Calculated properties

## Ba₂AgAuSb₂ [P6̄m2]
r2SCAN+SOC results
electronic DOS in a window of about ±0.4 eV centered on the Fermi energy: 0.070 states/eV per atom

## α-Si3N4 [P31c]
SOGGA results
formation energy from the elements: -1.26 eV/atom
measured: formation enthalpy -828.9 kJ/mol (α)

## CaAgAsO₄ (100) surface [I4̄], 13.9 Å film
vdW-DF2 results
electron affinity χ: 4.27 eV

## Ag₂F₅ (100) surface [C2/c], 13.5 Å film
HSEsol results
electronic DOS in a window of about ±0.2 eV centered on the Fermi energy: 0.343 states/eV per atom